Computed values

r2SCAN+rVV10 run on Ca2Pd3Si (R-3m), As substitutional on Si, 1 out of 4 finished: DOS within ~0.4 eV of E_F = 0.363 states/eV per atom